Relaxed structures from a DFT study of an adlayer of acac on Pt(111)

They can include metastable forms and reference structures, such as a clean host or a free molecule. Learned potentials proposed many of the starting structures, and made any amorphous part.

A slab (C5H7O2Pt100), relaxed in rev-vdW-DF2 with the first 50 atoms held:
114
Lattice="13.9799 0 0 -6.99 12.107 0 0 0 27.5" pbc="T T F"
Pt 0 0 6
Pt 2.796 0 6
Pt 5.592 0 6
Pt 8.388 0 6
Pt 11.184 0 6
Pt -1.398 2.421 6
Pt 1.398 2.421 6
Pt 4.194 2.421 6
Pt 6.99 2.421 6
Pt 9.786 2.421 6
Pt -2.796 4.843 6
Pt 0 4.843 6
Pt 2.796 4.843 6
Pt 5.592 4.843 6
Pt 8.388 4.843 6
Pt -4.194 7.264 6
Pt -1.398 7.264 6
Pt 1.398 7.264 6
Pt 4.194 7.264 6
Pt 6.99 7.264 6
Pt -5.592 9.686 6
Pt -2.796 9.686 6
Pt 0 9.686 6
Pt 2.796 9.686 6
Pt 5.592 9.686 6
Pt 0 1.614 8.283
Pt 2.796 1.614 8.283
Pt 5.592 1.614 8.283
Pt 8.388 1.614 8.283
Pt 11.184 1.614 8.283
Pt -1.398 4.036 8.283
Pt 1.398 4.036 8.283
Pt 4.194 4.036 8.283
Pt 6.99 4.036 8.283
Pt 9.786 4.036 8.283
Pt -2.796 6.457 8.283
Pt 0 6.457 8.283
Pt 2.796 6.457 8.283
Pt 5.592 6.457 8.283
Pt 8.388 6.457 8.283
Pt -4.194 8.878 8.283
Pt -1.398 8.878 8.283
Pt 1.398 8.878 8.283
Pt 4.194 8.878 8.283
Pt 6.99 8.878 8.283
Pt -5.592 11.3 8.283
Pt -2.796 11.3 8.283
Pt 0 11.3 8.283
Pt 2.796 11.3 8.283
Pt 5.592 11.3 8.283
Pt 1.393 0.808 10.542
Pt 4.185 0.806 10.535
Pt 6.985 0.809 10.54
Pt 9.792 0.807 10.534
Pt 12.586 0.805 10.542
Pt 0.001 3.227 10.529
Pt 2.791 3.231 10.537
Pt 5.59 3.228 10.541
Pt 8.389 3.228 10.541
Pt 11.187 3.224 10.534
Pt 4.196 5.648 10.544
Pt 6.99 5.652 10.541
Pt 9.783 5.654 10.54
Pt 5.587 8.073 10.537
Pt 8.386 8.079 10.535
Pt -4.198 10.495 10.531
Pt 1.392 10.49 10.548
Pt 4.195 10.492 10.529
Pt 6.987 10.496 10.542
Pt -1.397 5.657 10.551
Pt 1.403 5.666 10.568
Pt -2.78 8.065 10.57
Pt 0.008 8.068 10.584
Pt 2.784 8.059 10.566
Pt -1.387 10.484 10.568
Pt 2.777 0.014 12.84
Pt 5.567 0.037 12.833
Pt 8.392 0.027 12.813
Pt 11.185 0.007 12.835
Pt 13.971 0.004 12.843
Pt 1.395 2.414 12.838
Pt 4.191 2.426 12.835
Pt 6.987 2.431 12.837
Pt 9.782 2.424 12.834
Pt 12.576 2.416 12.835
Pt 0.006 4.801 12.803
Pt 2.812 4.82 12.841
Pt 5.593 4.842 12.839
Pt 8.38 4.842 12.837
Pt 11.165 4.826 12.813
Pt 4.221 7.261 12.839
Pt 6.985 7.265 12.835
Pt 9.742 7.268 12.833
Pt -2.859 9.723 12.837
Pt 2.832 9.7 12.801
Pt 5.596 9.691 12.838
Pt 8.366 9.695 12.841
Pt 1.424 7.246 12.942
Pt -1.452 7.288 12.875
Pt -0.048 9.726 12.871
O -1.201 7.003 15.017
C 1.2 7.372 15.04
O 0.341 9.642 15.028
C -0.067 6.697 15.45
C 1.221 8.826 15.391
H 2.059 6.865 15.498
H 3.273 8.873 16.027
H 0.733 4.861 16.177
C 2.299 9.29 16.329
H 2.344 10.385 16.348
C 0.034 5.644 16.514
H -0.949 5.204 16.712
H 2.083 8.913 17.344
H 0.454 6.074 17.438

A slab (C5H7O2Pt100), relaxed in rev-vdW-DF2 with the first 50 atoms held:
114
Lattice="13.9799 0 0 -6.99 12.107 0 0 0 27.5" pbc="T T F"
Pt 0 0 6
Pt 2.796 0 6
Pt 5.592 0 6
Pt 8.388 0 6
Pt 11.184 0 6
Pt -1.398 2.421 6
Pt 1.398 2.421 6
Pt 4.194 2.421 6
Pt 6.99 2.421 6
Pt 9.786 2.421 6
Pt -2.796 4.843 6
Pt 0 4.843 6
Pt 2.796 4.843 6
Pt 5.592 4.843 6
Pt 8.388 4.843 6
Pt -4.194 7.264 6
Pt -1.398 7.264 6
Pt 1.398 7.264 6
Pt 4.194 7.264 6
Pt 6.99 7.264 6
Pt -5.592 9.686 6
Pt -2.796 9.686 6
Pt 0 9.686 6
Pt 2.796 9.686 6
Pt 5.592 9.686 6
Pt 0 1.614 8.283
Pt 2.796 1.614 8.283
Pt 5.592 1.614 8.283
Pt 8.388 1.614 8.283
Pt 11.184 1.614 8.283
Pt -1.398 4.036 8.283
Pt 1.398 4.036 8.283
Pt 4.194 4.036 8.283
Pt 6.99 4.036 8.283
Pt 9.786 4.036 8.283
Pt -2.796 6.457 8.283
Pt 0 6.457 8.283
Pt 2.796 6.457 8.283
Pt 5.592 6.457 8.283
Pt 8.388 6.457 8.283
Pt -4.194 8.878 8.283
Pt -1.398 8.878 8.283
Pt 1.398 8.878 8.283
Pt 4.194 8.878 8.283
Pt 6.99 8.878 8.283
Pt -5.592 11.3 8.283
Pt -2.796 11.3 8.283
Pt 0 11.3 8.283
Pt 2.796 11.3 8.283
Pt 5.592 11.3 8.283
Pt 1.415 0.805 10.538
Pt 12.594 0.806 10.535
Pt 0.015 3.22 10.543
Pt 2.806 3.215 10.538
Pt 5.594 3.225 10.533
Pt 8.4 3.221 10.533
Pt 11.201 3.218 10.533
Pt -1.38 5.64 10.533
Pt 1.405 5.64 10.535
Pt 4.201 5.64 10.54
Pt 7.001 5.643 10.541
Pt 9.802 5.64 10.539
Pt -2.784 8.064 10.533
Pt 2.811 8.059 10.537
Pt 5.606 8.063 10.541
Pt 8.399 8.065 10.541
Pt -4.19 10.492 10.533
Pt 4.213 10.486 10.537
Pt 7.002 10.492 10.54
Pt 4.221 0.791 10.575
Pt 6.992 0.791 10.573
Pt 9.781 0.787 10.56
Pt 0.015 8.086 10.56
Pt -1.383 10.498 10.573
Pt 1.408 10.487 10.582
Pt -1.371 2.411 12.838
Pt 1.417 2.41 12.843
Pt 4.201 2.428 12.84
Pt 9.825 2.433 12.818
Pt 7.012 2.454 12.799
Pt -2.771 4.828 12.834
Pt 0.022 4.824 12.838
Pt 2.818 4.824 12.835
Pt 5.611 4.838 12.839
Pt 8.413 4.842 12.835
Pt -4.181 7.242 12.835
Pt -1.389 7.224 12.818
Pt 1.441 7.218 12.829
Pt 4.231 7.238 12.84
Pt 7.014 7.25 12.84
Pt -2.814 9.649 12.799
Pt 2.87 9.643 12.826
Pt -5.578 9.671 12.839
Pt 5.633 9.667 12.84
Pt -6.963 12.097 12.835
Pt -4.196 12.097 12.84
Pt 4.255 12.093 12.829
Pt 5.591 0 12.943
Pt 0.048 9.629 12.877
Pt 1.47 12.093 12.877
O 8.204 0.252 15.028
O -0.31 9.717 15.028
C -1.183 11.981 15.043
C 7.065 0.582 15.43
C -1.168 10.537 15.428
H 4.942 0.373 15.499
H 6.169 2.399 16.116
H -3.195 10.392 16.093
C 6.947 1.688 16.437
C -2.191 10.084 16.428
H -2.153 8.996 16.549
H 7.906 2.206 16.551
H 6.627 1.276 17.408
H -2.009 10.576 17.398

A slab (C5H7O2Pt100), relaxed in rev-vdW-DF2 with the first 50 atoms held:
114
Lattice="13.9799 0 0 -6.99 12.107 0 0 0 27.5" pbc="T T F"
Pt 0 0 6
Pt 2.796 0 6
Pt 5.592 0 6
Pt 8.388 0 6
Pt 11.184 0 6
Pt -1.398 2.421 6
Pt 1.398 2.421 6
Pt 4.194 2.421 6
Pt 6.99 2.421 6
Pt 9.786 2.421 6
Pt -2.796 4.843 6
Pt 0 4.843 6
Pt 2.796 4.843 6
Pt 5.592 4.843 6
Pt 8.388 4.843 6
Pt -4.194 7.264 6
Pt -1.398 7.264 6
Pt 1.398 7.264 6
Pt 4.194 7.264 6
Pt 6.99 7.264 6
Pt -5.592 9.686 6
Pt -2.796 9.686 6
Pt 0 9.686 6
Pt 2.796 9.686 6
Pt 5.592 9.686 6
Pt 0 1.614 8.283
Pt 2.796 1.614 8.283
Pt 5.592 1.614 8.283
Pt 8.388 1.614 8.283
Pt 11.184 1.614 8.283
Pt -1.398 4.036 8.283
Pt 1.398 4.036 8.283
Pt 4.194 4.036 8.283
Pt 6.99 4.036 8.283
Pt 9.786 4.036 8.283
Pt -2.796 6.457 8.283
Pt 0 6.457 8.283
Pt 2.796 6.457 8.283
Pt 5.592 6.457 8.283
Pt 8.388 6.457 8.283
Pt -4.194 8.878 8.283
Pt -1.398 8.878 8.283
Pt 1.398 8.878 8.283
Pt 4.194 8.878 8.283
Pt 6.99 8.878 8.283
Pt -5.592 11.3 8.283
Pt -2.796 11.3 8.283
Pt 0 11.3 8.283
Pt 2.796 11.3 8.283
Pt 5.592 11.3 8.283
Pt 9.789 0.814 10.53
Pt 12.582 0.81 10.531
Pt 8.387 3.232 10.523
Pt 11.192 3.237 10.53
Pt -1.397 5.643 10.534
Pt 1.4 5.64 10.537
Pt 4.195 5.644 10.539
Pt 6.993 5.645 10.535
Pt 9.789 5.655 10.54
Pt -2.798 8.085 10.532
Pt -0.005 8.064 10.534
Pt 2.798 8.063 10.54
Pt 5.598 8.063 10.54
Pt 8.396 8.078 10.537
Pt 1.404 10.484 10.54
Pt 4.195 10.487 10.54
Pt 6.989 10.484 10.532
Pt 1.41 0.795 10.552
Pt 4.198 0.799 10.572
Pt 6.986 0.798 10.555
Pt 0.039 3.208 10.589
Pt 2.803 3.208 10.589
Pt 5.569 3.216 10.568
Pt -4.192 10.523 10.579
Pt -1.394 10.509 10.575
Pt 9.787 2.425 12.828
Pt 12.532 2.426 12.828
Pt 7.038 2.451 12.806
Pt -0.025 4.874 12.839
Pt 2.797 4.859 12.827
Pt 5.608 4.861 12.832
Pt 8.398 4.856 12.835
Pt 11.175 4.85 12.84
Pt -1.408 7.262 12.832
Pt 1.402 7.258 12.833
Pt 4.199 7.26 12.837
Pt 6.997 7.265 12.836
Pt 9.782 7.265 12.836
Pt 0.021 9.648 12.831
Pt -2.812 9.656 12.843
Pt 2.803 9.669 12.839
Pt 5.587 9.669 12.835
Pt 8.382 9.684 12.835
Pt 1.431 12.094 12.815
Pt 4.186 12.095 12.829
Pt 6.949 12.076 12.798
Pt 1.318 2.438 12.9
Pt 4.248 2.424 12.919
Pt -1.374 12.054 12.891
Pt 2.789 0.016 12.958
O 1.556 1.756 14.833
C 2.663 1.001 14.9
C 3.93 1.89 14.914
O 5.713 0.267 15.008
H 3.671 2.822 15.44
C 5.129 1.264 15.502
H -5.362 11.437 15.784
H -3.581 11.322 15.91
C -4.438 12.007 15.943
H 5.988 2.858 16.6
C 5.667 1.818 16.782
H 2.499 0.369 16.943
H 6.518 1.227 17.137
H 4.875 1.86 17.546

A slab (C5H7O2Pt100), relaxed in rev-vdW-DF2 with the first 50 atoms held:
114
Lattice="13.9799 0 0 -6.99 12.107 0 0 0 27.5" pbc="T T F"
Pt 0 0 6
Pt 2.796 0 6
Pt 5.592 0 6
Pt 8.388 0 6
Pt 11.184 0 6
Pt -1.398 2.421 6
Pt 1.398 2.421 6
Pt 4.194 2.421 6
Pt 6.99 2.421 6
Pt 9.786 2.421 6
Pt -2.796 4.843 6
Pt 0 4.843 6
Pt 2.796 4.843 6
Pt 5.592 4.843 6
Pt 8.388 4.843 6
Pt -4.194 7.264 6
Pt -1.398 7.264 6
Pt 1.398 7.264 6
Pt 4.194 7.264 6
Pt 6.99 7.264 6
Pt -5.592 9.686 6
Pt -2.796 9.686 6
Pt 0 9.686 6
Pt 2.796 9.686 6
Pt 5.592 9.686 6
Pt 0 1.614 8.283
Pt 2.796 1.614 8.283
Pt 5.592 1.614 8.283
Pt 8.388 1.614 8.283
Pt 11.184 1.614 8.283
Pt -1.398 4.036 8.283
Pt 1.398 4.036 8.283
Pt 4.194 4.036 8.283
Pt 6.99 4.036 8.283
Pt 9.786 4.036 8.283
Pt -2.796 6.457 8.283
Pt 0 6.457 8.283
Pt 2.796 6.457 8.283
Pt 5.592 6.457 8.283
Pt 8.388 6.457 8.283
Pt -4.194 8.878 8.283
Pt -1.398 8.878 8.283
Pt 1.398 8.878 8.283
Pt 4.194 8.878 8.283
Pt 6.99 8.878 8.283
Pt -5.592 11.3 8.283
Pt -2.796 11.3 8.283
Pt 0 11.3 8.283
Pt 2.796 11.3 8.283
Pt 5.592 11.3 8.283
Pt 6.986 0.802 10.54
Pt 9.792 0.809 10.534
Pt 8.389 3.225 10.533
Pt 11.2 3.218 10.53
Pt -1.399 5.64 10.538
Pt 4.198 5.644 10.534
Pt 6.999 5.636 10.53
Pt 9.791 5.643 10.539
Pt 1.392 5.651 10.533
Pt -2.8 8.073 10.537
Pt -0.005 8.066 10.539
Pt 2.796 8.067 10.541
Pt 5.598 8.058 10.534
Pt 8.394 8.066 10.527
Pt -1.398 10.489 10.537
Pt 1.398 10.49 10.54
Pt 4.191 10.489 10.54
Pt 6.994 10.493 10.55
Pt 1.409 0.809 10.558
Pt 4.185 0.81 10.59
Pt 12.616 0.783 10.602
Pt 0.027 3.213 10.582
Pt 2.795 3.221 10.564
Pt 5.573 3.208 10.565
Pt -4.19 10.517 10.558
Pt 7.027 2.411 12.829
Pt 9.785 2.421 12.834
Pt 12.548 2.446 12.841
Pt 8.394 4.836 12.838
Pt 11.18 4.843 12.839
Pt -0.012 4.864 12.841
Pt 2.796 4.879 12.802
Pt 5.612 4.859 12.818
Pt 6.993 7.246 12.831
Pt 9.794 7.245 12.835
Pt -1.402 7.261 12.835
Pt 1.391 7.269 12.838
Pt 4.191 7.26 12.834
Pt 5.57 9.648 12.815
Pt 8.394 9.628 12.799
Pt -2.794 9.672 12.834
Pt -0.001 9.671 12.836
Pt 2.786 9.673 12.838
Pt -1.381 12.071 12.84
Pt 1.395 12.095 12.835
Pt 4.147 12.097 12.838
Pt 1.39 2.449 12.919
Pt 4.242 2.405 12.89
Pt -4.223 12.094 12.946
Pt 6.924 12.087 12.89
O -6.329 11.857 14.816
C 1.861 0.349 14.894
C 1.714 1.888 14.912
O 4.008 2.63 15.006
H 0.776 2.123 15.439
C 2.85 2.623 15.496
H -4.186 10.727 15.767
H 3.781 0.113 15.904
C -4.227 11.811 15.934
H 1.884 4.171 16.573
C 2.631 3.381 16.767
H -4.662 11.99 16.934
H 3.564 3.836 17.118
H 2.203 2.724 17.539

A slab (C10H14O4Pt100), relaxed in rev-vdW-DF2 with the first 50 atoms held:
128
Lattice="13.9799 0 0 -6.99 12.107 0 0 0 27.5" pbc="T T F"
Pt 0 0 6
Pt 2.796 0 6
Pt 5.592 0 6
Pt 8.388 0 6
Pt 11.184 0 6
Pt -1.398 2.421 6
Pt 1.398 2.421 6
Pt 4.194 2.421 6
Pt 6.99 2.421 6
Pt 9.786 2.421 6
Pt -2.796 4.843 6
Pt 0 4.843 6
Pt 2.796 4.843 6
Pt 5.592 4.843 6
Pt 8.388 4.843 6
Pt -4.194 7.264 6
Pt -1.398 7.264 6
Pt 1.398 7.264 6
Pt 4.194 7.264 6
Pt 6.99 7.264 6
Pt -5.592 9.686 6
Pt -2.796 9.686 6
Pt 0 9.686 6
Pt 2.796 9.686 6
Pt 5.592 9.686 6
Pt 0 1.614 8.283
Pt 2.796 1.614 8.283
Pt 5.592 1.614 8.283
Pt 8.388 1.614 8.283
Pt 11.184 1.614 8.283
Pt -1.398 4.036 8.283
Pt 1.398 4.036 8.283
Pt 4.194 4.036 8.283
Pt 6.99 4.036 8.283
Pt 9.786 4.036 8.283
Pt -2.796 6.457 8.283
Pt 0 6.457 8.283
Pt 2.796 6.457 8.283
Pt 5.592 6.457 8.283
Pt 8.388 6.457 8.283
Pt -4.194 8.878 8.283
Pt -1.398 8.878 8.283
Pt 1.398 8.878 8.283
Pt 4.194 8.878 8.283
Pt 6.99 8.878 8.283
Pt -5.592 11.3 8.283
Pt -2.796 11.3 8.283
Pt 0 11.3 8.283
Pt 2.796 11.3 8.283
Pt 5.592 11.3 8.283
Pt 4.187 0.806 10.526
Pt 7.006 0.807 10.524
Pt 0.015 3.24 10.53
Pt 2.805 3.225 10.534
Pt 5.595 3.228 10.538
Pt 8.39 3.218 10.52
Pt 1.41 5.651 10.537
Pt 4.203 5.663 10.535
Pt 6.983 5.652 10.516
Pt 2.799 8.075 10.532
Pt -1.404 10.492 10.547
Pt 1.416 10.489 10.522
Pt 7.012 10.486 10.549
Pt 1.381 0.79 10.572
Pt 9.826 0.788 10.553
Pt 12.597 0.8 10.554
Pt 11.193 3.247 10.551
Pt 9.792 5.646 10.553
Pt -1.399 5.654 10.588
Pt -2.785 8.058 10.556
Pt -0.013 8.056 10.557
Pt 5.603 8.104 10.557
Pt 8.416 8.058 10.58
Pt 4.224 10.498 10.588
Pt -4.184 10.457 10.654
Pt 5.622 0.049 12.816
Pt 8.378 0.005 12.826
Pt 2.832 0.074 12.841
Pt -1.363 2.439 12.795
Pt 4.211 2.447 12.842
Pt 6.992 2.425 12.838
Pt 9.767 2.422 12.804
Pt 1.428 2.457 12.838
Pt 5.584 4.836 12.84
Pt 8.357 4.808 12.795
Pt 0.052 4.857 12.846
Pt 2.818 4.855 12.84
Pt 6.968 7.21 12.807
Pt 1.42 7.266 12.835
Pt 4.203 7.264 12.834
Pt 0.064 9.703 12.798
Pt 2.814 9.663 12.837
Pt 0.026 0.027 12.914
Pt -2.745 4.817 12.886
Pt 9.789 7.22 12.89
Pt -5.536 9.677 12.902
Pt -2.744 9.749 12.899
Pt 4.164 12.101 12.891
Pt -1.386 7.291 12.957
Pt 5.637 9.685 12.956
O -2.247 9.223 14.835
O 7.733 9.447 14.838
C -3.591 7.258 14.9
C -2.179 7.881 14.9
C 6.53 10.055 14.903
C 6.701 11.587 14.918
O 11.402 0.234 15.022
O 10.887 4.901 15.029
H -4.282 7.965 15.385
H -6.332 11.816 15.432
C 12.578 0.271 15.468
C 10.264 5.904 15.464
H -0.22 7.9 15.796
H 5.558 8.345 15.781
H -1.045 6.316 15.911
C -1.187 7.403 15.949
C 5.619 9.429 15.946
H 4.608 9.853 15.913
H -0.347 1.88 16.362
H 8.35 6.054 16.368
C 12.849 1.158 16.645
C 9.362 5.714 16.645
H 11.942 1.695 16.942
H 9.33 4.661 16.948
H -1.569 7.687 16.947
H 6.055 9.607 16.947
H 13.244 0.568 17.487
H 9.693 6.348 17.482

A slab (C10H14O4Pt100), relaxed in rev-vdW-DF2 with the first 50 atoms held:
128
Lattice="13.9799 0 0 -6.99 12.107 0 0 0 27.5" pbc="T T F"
Pt 0 0 6
Pt 2.796 0 6
Pt 5.592 0 6
Pt 8.388 0 6
Pt 11.184 0 6
Pt -1.398 2.421 6
Pt 1.398 2.421 6
Pt 4.194 2.421 6
Pt 6.99 2.421 6
Pt 9.786 2.421 6
Pt -2.796 4.843 6
Pt 0 4.843 6
Pt 2.796 4.843 6
Pt 5.592 4.843 6
Pt 8.388 4.843 6
Pt -4.194 7.264 6
Pt -1.398 7.264 6
Pt 1.398 7.264 6
Pt 4.194 7.264 6
Pt 6.99 7.264 6
Pt -5.592 9.686 6
Pt -2.796 9.686 6
Pt 0 9.686 6
Pt 2.796 9.686 6
Pt 5.592 9.686 6
Pt 0 1.614 8.283
Pt 2.796 1.614 8.283
Pt 5.592 1.614 8.283
Pt 8.388 1.614 8.283
Pt 11.184 1.614 8.283
Pt -1.398 4.036 8.283
Pt 1.398 4.036 8.283
Pt 4.194 4.036 8.283
Pt 6.99 4.036 8.283
Pt 9.786 4.036 8.283
Pt -2.796 6.457 8.283
Pt 0 6.457 8.283
Pt 2.796 6.457 8.283
Pt 5.592 6.457 8.283
Pt 8.388 6.457 8.283
Pt -4.194 8.878 8.283
Pt -1.398 8.878 8.283
Pt 1.398 8.878 8.283
Pt 4.194 8.878 8.283
Pt 6.99 8.878 8.283
Pt -5.592 11.3 8.283
Pt -2.796 11.3 8.283
Pt 0 11.3 8.283
Pt 2.796 11.3 8.283
Pt 5.592 11.3 8.283
Pt 12.593 0.809 10.543
Pt 5.586 3.224 10.532
Pt 8.4 3.228 10.525
Pt 6.997 5.645 10.533
Pt 9.809 5.636 10.527
Pt -2.793 8.062 10.527
Pt 0.002 8.085 10.543
Pt 2.813 8.057 10.526
Pt 5.611 8.055 10.53
Pt 8.398 8.063 10.539
Pt -4.199 10.5 10.529
Pt 4.214 10.477 10.528
Pt 7.002 10.49 10.525
Pt 1.413 0.832 10.555
Pt 4.215 0.792 10.566
Pt 6.988 0.792 10.57
Pt 9.776 0.788 10.558
Pt 0.019 3.224 10.558
Pt 2.792 3.221 10.583
Pt 11.229 3.199 10.591
Pt -1.365 5.63 10.566
Pt 1.4 5.634 10.552
Pt 4.179 5.625 10.561
Pt -1.391 10.498 10.571
Pt 1.405 10.486 10.575
Pt 4.208 2.401 12.842
Pt 7.001 2.449 12.8
Pt 9.766 2.434 12.823
Pt 5.637 4.838 12.836
Pt 8.4 4.849 12.837
Pt 11.16 4.86 12.84
Pt -1.416 7.258 12.821
Pt 1.437 7.264 12.788
Pt 4.244 7.26 12.825
Pt 7.012 7.251 12.846
Pt 9.784 7.252 12.841
Pt 2.858 9.645 12.824
Pt -2.825 9.654 12.799
Pt 5.628 9.654 12.838
Pt 8.399 9.66 12.841
Pt 7.013 12.049 12.802
Pt -4.205 12.095 12.838
Pt 4.227 12.057 12.809
Pt 12.535 2.397 12.892
Pt 2.86 4.819 12.886
Pt -0.002 4.867 12.903
Pt 0.032 9.639 12.87
Pt -1.405 12.098 12.942
Pt 1.45 12.085 12.876
Pt 1.376 2.415 12.958
O -0.726 2.192 14.829
C 0.467 2.807 14.901
C 0.297 4.336 14.913
O 8.197 0.234 15.039
O 2.592 5.064 15.031
O -0.324 9.736 15.082
C -1.193 11.997 15.053
C 7.061 0.573 15.444
H -0.654 4.571 15.417
C 1.404 5.148 15.442
C -1.228 10.546 15.398
H 4.934 0.407 15.492
H 1.427 1.098 15.792
C 1.377 2.183 15.949
H 2.388 2.608 15.91
H -3.31 10.549 15.961
H 6.232 2.43 16.097
H 0.408 6.882 16.15
H -2.457 8.985 16.218
C -2.364 10.076 16.267
C 6.956 1.68 16.454
C 1.11 6.124 16.542
H 7.934 2.152 16.606
H 0.941 2.371 16.948
H 2.029 6.622 16.872
H -2.164 10.377 17.311
H 6.572 1.286 17.409
H 0.611 5.624 17.386

A slab (C10H14O4Pt100), relaxed in rev-vdW-DF2 with the first 50 atoms held:
128
Lattice="13.9799 0 0 -6.99 12.107 0 0 0 27.5" pbc="T T F"
Pt 0 0 6
Pt 2.796 0 6
Pt 5.592 0 6
Pt 8.388 0 6
Pt 11.184 0 6
Pt -1.398 2.421 6
Pt 1.398 2.421 6
Pt 4.194 2.421 6
Pt 6.99 2.421 6
Pt 9.786 2.421 6
Pt -2.796 4.843 6
Pt 0 4.843 6
Pt 2.796 4.843 6
Pt 5.592 4.843 6
Pt 8.388 4.843 6
Pt -4.194 7.264 6
Pt -1.398 7.264 6
Pt 1.398 7.264 6
Pt 4.194 7.264 6
Pt 6.99 7.264 6
Pt -5.592 9.686 6
Pt -2.796 9.686 6
Pt 0 9.686 6
Pt 2.796 9.686 6
Pt 5.592 9.686 6
Pt 0 1.614 8.283
Pt 2.796 1.614 8.283
Pt 5.592 1.614 8.283
Pt 8.388 1.614 8.283
Pt 11.184 1.614 8.283
Pt -1.398 4.036 8.283
Pt 1.398 4.036 8.283
Pt 4.194 4.036 8.283
Pt 6.99 4.036 8.283
Pt 9.786 4.036 8.283
Pt -2.796 6.457 8.283
Pt 0 6.457 8.283
Pt 2.796 6.457 8.283
Pt 5.592 6.457 8.283
Pt 8.388 6.457 8.283
Pt -4.194 8.878 8.283
Pt -1.398 8.878 8.283
Pt 1.398 8.878 8.283
Pt 4.194 8.878 8.283
Pt 6.99 8.878 8.283
Pt -5.592 11.3 8.283
Pt -2.796 11.3 8.283
Pt 0 11.3 8.283
Pt 2.796 11.3 8.283
Pt 5.592 11.3 8.283
Pt 1.399 0.801 10.533
Pt 6.999 0.808 10.543
Pt 9.8 0.811 10.532
Pt 12.586 0.804 10.532
Pt -0.005 3.223 10.527
Pt 11.17 3.241 10.529
Pt 1.4 5.631 10.523
Pt -0.012 8.059 10.539
Pt 2.792 8.071 10.519
Pt 5.596 8.075 10.528
Pt 8.409 8.057 10.543
Pt 1.4 10.491 10.512
Pt 4.208 10.497 10.527
Pt 4.207 0.814 10.586
Pt 2.819 3.203 10.567
Pt 5.603 3.218 10.573
Pt 8.369 3.211 10.576
Pt 4.204 5.636 10.553
Pt 6.979 5.627 10.557
Pt -1.403 5.662 10.573
Pt 9.78 5.668 10.568
Pt -2.787 8.067 10.561
Pt -4.186 10.479 10.581
Pt -1.421 10.52 10.598
Pt 7.033 10.472 10.589
Pt 2.77 0.005 12.815
Pt 11.193 0 12.842
Pt 13.952 0.027 12.842
Pt 1.37 2.415 12.837
Pt 9.783 2.406 12.843
Pt 12.564 2.416 12.832
Pt -0.003 4.803 12.837
Pt 2.749 4.846 12.817
Pt 8.415 4.828 12.844
Pt 11.168 4.802 12.847
Pt 1.423 7.242 12.811
Pt 4.181 7.275 12.81
Pt 6.971 7.254 12.787
Pt 0.072 9.66 12.791
Pt 2.815 9.675 12.825
Pt 5.554 9.692 12.835
Pt 1.456 12.083 12.801
Pt 4.16 2.454 12.921
Pt 5.617 4.854 12.879
Pt -1.381 7.198 12.893
Pt -2.758 9.661 12.897
Pt 8.31 9.695 12.901
Pt -1.353 12.042 12.888
Pt 6.979 2.388 12.968
Pt -4.192 7.268 12.951
O 8.544 8.985 14.837
O 6.065 0.453 14.851
C 6.178 1.796 14.906
C 4.779 2.448 14.923
C -4.311 8.257 14.903
C -3.073 9.17 14.907
O 5.317 4.796 15.018
O -1.27 7.573 15.029
H 4.094 1.76 15.445
C -1.814 8.63 15.444
H -3.348 10.116 15.4
C 4.703 3.805 15.489
H 8.141 1.729 15.796
H 8.675 6.563 15.788
H 7.354 3.331 15.918
H -3.518 6.487 15.899
C 9.59 7.151 15.943
C 7.185 2.247 15.953
H -0.923 10.401 16.196
H 2.83 3.761 16.483
C -1.146 9.38 16.555
C 3.877 4.019 16.72
H 9.538 7.617 16.945
H -0.219 8.881 16.859
H 6.801 1.972 16.954
H 3.933 5.062 17.05
H -1.829 9.485 17.413
H 4.2 3.339 17.524
